Calculated properties

Q: What does r2SCAN give for SrLaCuGe3 (Fmmm)?
A: The states at the Fermi level is 0.44 per eV per atom.